Crystal	Symmetry	Case	Method	Remark	Result
α-cristobalite SiO2(101) with 4.9 single silanols per nm²	-	band of the bend of OH bonded to Si (mixed with the Si-O stretch of OH bonded to Si; the higher in wavenumber of 2 such; one mode per cell) at the reacting site after the step O-SiMe3* + ZrCl4 → O-ZrCl3* + SiMe3Cl (earlier: SiMe3(NMe2) binds at O-H and loses NMe2 as HNMe2), 1.6 nm² cell	r2SCAN+rVV10	not checked against measurements; the product may have lower forms	IR intensity per cell with the field normal to the surface 45 km/mol
beta-Ga2O3	C2/m, #12	Fe(Ga)-H(i) complex, on the Ga site with 6 O neighbours at a mean 2.00 Å, net spin 5 μB at charge +1 and 4 μB at charge 0, in a metastable form at charge +1	HISS	the host also self-traps holes; such barriers missed their lab check, and real ones can be far lower	classical h⁺ capture barrier (CCD curve crossing, q_initial = 0) 1.34 eV; Marcus barrier for valence-band hole capture by the 0 charge state 1.18 eV
Ni(CH2CHCH2)Cp adsorbed on Al-terminated NiAl(100)	-	-	r2SCAN+rVV10//rev-vdW-DF2	the same calculation in rev-vdW-DF2 missed its lab check on binding energies	harmonic ΔG_ads at 200 °C, 10 Pa -2.56 eV; harmonic ΔG_ads at 300 °C, 10 Pa -2.26 eV; harmonic ΔG_ads at 400 °C, 10 Pa -1.97 eV
clean Mo(110)	-	one impact of a neutral 75 eV Ar atom, incident along the normal, on a line that passes 0.87 Å from Mo at the top and 0.84 Å from Mo 2.1 Å below the top, slab at 0 K	r2SCAN molecular dynamics	one trajectory, not a mean	kinetic energy of the reflected argon atom 2.37 eV; scattered Ar energy normalized to its incident energy 3.2 %; Ar reflection angle (from the surface normal) 13 deg; angle through which the reflected Ar projectile is deflected from its original direction 167 deg
aqueous cleavage of the Ge-Si bond of Ge(OH)2-Si on an edge of a ten-atom cage cut from silicon and capped with H, as on a (100) face, with Si elsewhere (a cluster model of SiGe) by F⁻	-	3 further explicit waters, etchant at 1 mol/L, associative path	PBE0-D3(BJ)/SMD//B3LYP-D4	this method missed its lab check	Gibbs energy change ΔG for forming the prereaction complex from the separated reactants at 25 °C 18.6 kJ mol⁻¹; G(TS1) − G(separated reactants) for Ge–F formation at 25 °C 55.8 kJ mol⁻¹; Gibbs energy change from the separated reactants to the first intermediate (adduct) at 25 °C 43.2 kJ mol⁻¹; free energy of intermediate 2, with the bond cleaved and a new group on the centre, relative to the isolated reactants at 25 °C 98.5 kJ mol⁻¹; free energy of the H-transfer transition state TS3 relative to the isolated reactants at 25 °C 115.9 kJ mol⁻¹; relative Gibbs energy of the post-reaction complex (25 °C, separated reactants as zero) 60.1 kJ mol⁻¹
amorphous phase of In-Ga-Zn-O with 3:2:1 cation stoichiometry	-	Zn atom (bonded to 4 O; 3.09 Å from the defect) at an O vacancy (charge +2; the missing O was bonded to 1 In, 2 Ga and 1 Zn; nearest metals In at 2.3 Å, Ga at 2.3 Å, Ga at 2.4 Å, Zn at 2.9 Å and Ga at 3.0 Å)	LAK on r2SCAN geometries	such values missed their lab check; a learned potential made the glass	⁶⁷Zn quadrupole coupling constant (C_Q) 36.2 MHz
AlSb (F-43m) with C on 3.12% of the Sb sites (5.4×10²⁰ cm⁻³)	-	periodic array of neutral dopants, at the undoped r2SCAN+rVV10 lattice, no spin-orbit coupling	r2SCAN	not checked against measurements	L-valley energy relative to the conduction band minimum in the undoped host 0.229 eV; Δ(EL − Ec) of the L conduction valley on doping -0.033 eV; Γ-valley energy relative to the conduction band minimum in the undoped host 0.626 eV; change from undoped to doped in the band-edge-referenced energy of the conduction valley at k = 0 -0.020 eV
solid Cu4(C3F5O2)4 (C3F5O2 has SMILES O=C([O-])C(F)(F)C(F)(F)F)	-	molecular crystal, space group P-1, 2 formula units per primitive cell, an ordered model of a disordered crystal	rev-vdW-DF2	this method missed its lab check on differences between like compounds; melting and decomposition are ignored; this method overstates metal-organics' vapor pressures, on average over tenfold; the crystal's bond lengths may be wrong, to judge by measurements; a very soft mode may overstate the entropy and pressure; this functional's sublimation energies depend on the pseudopotentials	log10 of the vapor pressure in Pa at 100 °C 0.1
gallium zinc oxide (amorphous, 1 Ga per 1 Zn)	-	O atom (bonded to 1 Ga and 2 Zn at 1.84 to 1.99 Å), defect-free, quenched sample 7	r2SCAN	such values missed their lab check; a learned potential made the glass	¹⁷O QCC (C_Q) 4.43 MHz; asymmetry ηQ of the quadrupole coupling tensor 0.24
gallium substituting for hafnium near the interface of amorphous HfO2 on amorphous InGaZnO4	-	2.0 Å into the amorphous HfO2 from interface 2, at a site bonded to 6 O	HSE06	one site in one model; this method missed its lab check	isotropic hyperfine coupling constant A_iso of the 17O nucleus with the most spin density, charge state 0 -50.6 MHz
tetragonal BaTiO3	P4mm	interstitial Cr	DD-RSH-CAM	the perfect host is probably unstable at 0 K	minimum Cr–O interatomic distance in charge state +1 1.95 Å
3C-SiC	F-43m, #216	vanadium substituting for Si, net spin 0 μB at charge +1 and 1 μB at charge 0	DD-r2SCAN	such values missed their lab check	classical (Franck-Condon) emission energy for radiative electron capture at charge +1 0.94 eV; vertical electron photoionization energy of the defect in charge state 0 1.65 eV; vertical emission energy for radiative hole capture at charge state 0 0.95 eV; vertical hole photoionization energy of the defect in charge state +1 1.66 eV
a Ga vacancy with added H near the interface of Si3N4 on the polar faces of Al0.25Ga0.75N	-	3.2 Å into the Al0.25Ga0.75N from interface 1, the metal face, (0001), of Al0.25Ga0.75N against Si3N4	TASK	one site in one model; one charge is only metastable; the defect moves or rebonds away from this site; includes a wider rearrangement of the stack; a broken-symmetry spin state; the same calculation in HSE06 missed its lab check	defect transition level (+4/+1) above EV of Al0.25Ga0.75N -0.09 eV; defect transition level (+2/+1) above EV of Al0.25Ga0.75N -0.60 eV
diamond cubic Si	Fd-3m	C on Si's site next to interstitial Cr, net spin 5 μB at charge +1 and 4 μB at charge 0, in a metastable form at charge 0	HSE06	the pair isn't bound at some charges; a lower electronic state isn't ruled out	configuration-coordinate difference ΔQ between the q = +1 and q = 0 equilibrium geometries 1.10 amu^½ Å; maximum ionic displacement between the +1 and 0 charge states 0.10 Å
BAs (F-43m) with C on 1.56% of the As sites (5.7×10²⁰ cm⁻³)	-	periodic array of neutral dopants, at the undoped r2SCAN lattice, no spin-orbit coupling	HSE06 on r2SCAN geometries	not checked against measurements	number of mobile holes per impurity atom 1; calculated energy gap of the pure host crystal 1.826 eV
Pt(001)/PbTiO3(001)/SrRuO3(001) capacitor, listed top to bottom, with SrO-ended SrRuO3 and tetragonal P4mm PbTiO3, in short circuit	-	17 cation planes thick, ending in TiO2, cubic perovskite SrRuO3 and fcc Pt strained to fit the film, abrupt single-domain model, polarized away from the top interface, reached by spontaneous reversal from the opposite polarity, planes counted from the interface that the polarization points away from	r2SCAN+rVV10	not checked against measurements	cation ⟨q_Bader⟩ in cation layer 1 2.23 e; cation ⟨q_Bader⟩ in cation layer 2 1.44 e; cation ⟨q_Bader⟩ in cation layer 3 2.30 e; cation ⟨q_Bader⟩ in cation layer 4 1.43 e; cation ⟨q_Bader⟩ in cation layer 5 2.30 e; cation ⟨q_Bader⟩ in cation layer 6 1.43 e
hydroxyl-terminated α-Al2O3(0001) at a bridging OH coverage of 15.3 nm⁻²	-	C atom (bonded to H, O and 2 C; C-O 1.43 Å, C-C 1.52 Å; one of 3 alike) of intact adsorbed Ti(OiPr)4, coverage 0.73 per nm²	HSE06 ΔSCF on r2SCAN+rVV10 geometries	not checked against measurements	core-level C 1s binding-energy shift (relative to C bonded to H, O and 2 C in gaseous Ti(OiPr)4) -0.88 eV
six-coordinate site of α-AlF3(01-12)	-	reaction Al(HCOO)* + F* + HCOOH(g) → Al(HCOO)2* + HF(g) at a top Al atom (originally bonded to 6 F), 1.92 nm² cell	ωB97M-V//r2SCAN+rVV10	not checked against measurements; a state may be metastable	energy change on ligand uptake -0.25 eV
monoclinic-phase HfO2 (-111), bare prior to replacing O with 2 Cl (3.1 per square nanometre)	-	recoil ejection of HfCl from the surface, kick along the outward normal to the group HfCl as a whole with ligands that it shared with its neighbours, which has 4 Hf-O, 1 Hf-Cl and 1 Cl-Hf bonds to the surface and whose Hf lies 2.33 Å below the highest atom, 1.31 nm² cell at 0 K, one trajectory after a recoil of 25.31 eV, the departing fragment being the kicked atoms with any ligands that hung on them, less any that have broken away	r2SCAN molecular dynamics	-	rise of the departing fragment at 101.2 fs 3.51 Å; rise of the departing fragment at 127.43 fs 4.03 Å; rise of the departing fragment at 155.63 fs 4.50 Å; rise of the departing fragment at 195.96 fs 5.03 Å; rise of the departing fragment at 235.58 fs 5.51 Å; rise of the departing fragment at 284.21 fs 6.01 Å
β-Si3N4	P63/m	C on Si's site next to C on Si's site, net spin 0 μB at charge -2 and 1 μB at charge -3, in a metastable form at charge -2	r2SCAN + one-dimensional multiphonon theory with HSE06 coupling	it has rearranged away from the named sites; one charge is never the lowest (negative U); the carrier changes its orbital on the way; one vibration describes it poorly; from an extrapolated curve; the repulsion is overstated; such values missed their lab check badly, and real capture can be far faster	direct non-radiative multiphonon capture cross-section for electrons at 300 K, defect initially in charge state -2 4.4e-21 cm²
rutile GeO2	P42/mnm	Pd on Ge's site, in the growth that favours it most, with chemical potentials relative to the elements of -0.08 eV for Pd and -3.25 eV for Ge	r2SCAN with HSE06 band edges	not checked against measurements	energy of formation for net charge 0 with the electron chemical potential at the VBM 1.09 eV; energy of formation for net charge -1 with the electron chemical potential at the VBM 4.37 eV; energy of formation for net charge -2 with the electron chemical potential at the VBM 8.49 eV; defect formation energy at mid-gap 1.09 eV
O vacancy with Mg in place of Hf beside it near the interface of monoclinic HfO2(001) on amorphous SiO2	-	0.2 Å into the monoclinic HfO2 from interface 1	r2SCAN	one site in one model; a metastable level in HSE06; the same calculation in HSE06 missed its lab check	trap energy above the monoclinic HfO2 valence band, -1/-2 transition 3.07 eV
TiN(111) with a complete NH monolayer at the would-be N positions	-	Hf atom (bonded to 4 Cl, and to 2 N of the surface) of intact adsorbed HfCl4, coverage 1.08 per nm²	PBEsol ΔSCF on r2SCAN+rVV10 geometries	its lab check passed, but had no case like this; an idealized termination; its calibration, in a metal, may not carry over; less sure for a transition metal in a compound	Hf 4f7/2 core-level binding energy relative to EF (calibrated against one experimental peak) 16.25 eV
InAs(110) surface without adsorbates	-	reaction H2S → SH* + H* (dissociative adsorption), 1.57 nm² cell	RPBE//r2SCAN+rVV10	not checked against measurements	reactant adsorption energy (negative if bound) -0.24 eV; energy of the product relative to the separated reactants 0.53 eV; ΔE_rxn from the separated reactants to the product, at the most favourable site found -0.28 eV